DFT results

formula; symmetry; case; method; result
La3Sn2Ga; P-3m1; -; mBEEF; density of states within about 0.2 eV of the Fermi energy 0.813 states/eV per atom
Nb4Mo3Pt; Pmmm; (001) in-plane biaxial strain of +4.5%; HSE06; "density of states within about 0.2 eV of the Fermi energy 0.533 states/eV per atom; E_strained − E_unstrained 67.41 meV/atom; average in-plane stress (σxx + σyy)/2 (tensile > 0) 13.27 GPa"